Simulation summary

Formula & Space group & Case & Theory & Result \\
\hline
trigonal MgRh$_{3}$In$_{2}$ & P$\bar{3}$m1 & - & MACE-MPA-0 (machine-learned potential) & average volume per atom 16.5 Å^3/atom \\
orthorhombic IrInS & Pmn2$_{1}$ & - & GGA-PBEsol & compression modulus 133 GPa \\
Ni6GeAs & P4/mmm & - & r2SCAN meta-GGA & e-ph resistivity at 300 K (I ∥ ab) 28.70 μΩ·cm; c-axis electron-phonon resistivity at 300 K 41.42 μΩ·cm; dimensionless electron–phonon coupling λ$_{el}$-ph 0.235; electron mean free path at 300 K 5.710 nm \\
Mg3ZnO4 & Pmm2 & +3% biaxial strain in the (001) plane & DFT-LDA & calculated bandgap 1.82 eV \\